DFT results

Au2Cu8Si (space group C2/m) | DFT-PBEsol | frequency of the lowest Γ-point optical mode (negative values denote imaginary frequencies) 71.86 cm⁻¹
InGa3N2As2 (space group Cmm2) | DFT (LDA) | N(E) within ~0.4 eV of EF 0.138 states/eV per atom
Co3Si (space group I4/mmm), (100) surface, 5.3 Å film | DFT-PBEsol | mean nearest-neighbour distance 2.377 Å | vertical distance between the film's topmost and bottommost nuclei 3.586 Å | minimum nearest-neighbour distance 2.363 Å
Ru2CuCo2 (space group Cm) | hybrid DFT (HSE06) | N(E) within ~0.4 eV of EF 0.457 states/eV per atom | spin polarization P close to the Fermi level -17.65 % | maximum local spin moment 2.190 μB
In5Al2P5Sb2 (space group R3m), arsenic dopant on a phosphorus site (site 3 of 5), x_As = 6.67% | optB88-vdW | theoretical HOMO-LUMO gap 0.000 eV
Mn2CoGe (space group F-43m), magnesium dopant on a cobalt site, site fraction 1/8 | DFT (r2SCAN) (remark: doubtful: the run may have ended in a false, metastable or unconverged electronic or spin state) | N(E) within ~0.4 eV of EF 0.515 states/eV per atom | spin polarization P close to the Fermi level -31.74 % | total magnetization of the cell 66.81 μB | maximum local spin moment 3.855 μB
Mn2Ni12InGa (space group I4/mmm) | optPBE-vdW | net magnetization 0.6 μ_B/atom
(100) MgHg4STe4 surface (space group I-4m2), 9.1 Å thick | PBEsol+D3 | electron affinity (EA) 4.3 eV
La3RuTe2 (space group I4/mmm), potassium dopant on a lanthanum site (6-fold site), site fraction 1/15 | MS-PBEl | N(E) within ~0.4 eV of EF 0.414 states/eV per atom
MgCd2S2Te (space group P3m1), neutral vacant tellurium site, 24-site supercell | hybrid DFT (HSE06) | theoretical largest gap near EF 1.572 eV | theoretical HOMO-LUMO gap 1.572 eV
HgZn2Se2Te (space group P3m1), neutral vacant zinc site (next to 1 Se and 3 Te), pure-element reservoirs, 24-atom supercell | hybrid DFT (HSE06) (remark: doubtful: it includes the strain energy of another functional's geometry) | formation energy 3.2 eV
Li2In4Bi2SeS3 (space group C2) | DFT (LDA) (remark: doubtful: it includes the strain energy of another functional's geometry) | formation energy from the elements -0.5 eV per atom
ditin trisulfide (space group P21/m), freestanding sheet, 2-layer slab | rVV10 | energy of cleavage 0.5 J m⁻²
(010) Y2NiGe6 surface (space group Amm2), 5.9 Å thick | DFT-PBEsol | N(E) within ~0.2 eV of EF 0.548 states/eV per atom
Y8CGe3Te4 (space group R-3m), neutral vacant tellurium site (site 2 of 2), pure-element reservoirs, 32-atom supercell | DFT (LDA) (remark: doubtful: it includes the strain energy of another functional's geometry) | formation energy 4.1 eV
Sc2CS (space group P63/mmc) | DFT (r2SCAN) | mean atomic volume 15 Å^3/atom
FeZrF6 (space group Fm-3m), O substituting for F, 16.7% O | hybrid DFT (HSE06) | total magnetization of the cell 5 μB | maximum local spin moment 4.129 μB
(11-20) lanthanum lutetium oxide surface (space group P3m1), 7.5 Å thick | DFT-PBEsol | IP 4.2 eV
SrLaCu2As2 (space group P-3m1), tantalum dopant on a strontium site, site fraction 1/4 | HISS | N(E) within ~0.4 eV of EF 0.355 states/eV per atom
Ag2CuSn (space group P4/mmm), neutral vacant copper site, 32-site supercell | rVV10 | N(E) within ~0.4 eV of EF 0.312 states/eV per atom
Au9CuAg2 (space group Cmmm) | DFT (r2SCAN) | longitudinal acoustic velocity (polycrystalline average) 3.214 km/s | transverse sound velocity vt of the polycrystalline aggregate 1.144 km/s | Debye temperature from elastic wave velocities 150.4 K
Pd3Al (space group I4/mcm), neutral carbon at an interstitial site, 32-atom cell, Al-rich growth conditions | r2SCAN+SOC (remark: doubtful: it includes the strain energy of another functional's geometry) | formation energy 1.2 eV
Mg2Zn2Se3Te (space group Cm), neutral vacant tellurium site, pure-element reservoirs, 32-atom supercell | AM05 (remark: doubtful: it includes the strain energy of another functional's geometry) | formation energy 3.1 eV
SrCaRhAgN (space group Pmmm) | DFT (r2SCAN) | N(E) within ~0.4 eV of EF 0.369 states/eV per atom | modulus of rigidity (Hill average) 37.67 GPa | E_Hill 96.68 GPa | ΔH_mix relative to Ca2RhAgN (P4/mmm) and Sr2RhAgN (P4/mmm) 16.35 meV/atom | isotropic Poisson ratio (VRH) 0.283 | longitudinal acoustic velocity (polycrystalline average) 4.695 km/s